formula, symmetry, functional, result
monoclinic AsIn8P3Sb2, Pm, PET-MAD-S 1.6 (machine-learned potential), min. optical phonon freq. at Γ (imag. as negative) 33.31 cm^-1
hexagonal BiSeTeTl, P-6m2, BEEF-vdW, θ_D from elastic constants 143.7 K
Pd5TlSb, P4/mmm, DFT-HSE06, density of states within about 0.2 eV of the Fermi energy 0.141 states/eV per atom
monoclinic Hf2P4Pd4Ti, Pm, PET-OMAD-S (machine-learned potential), mean atomic volume 16 Å³ per atom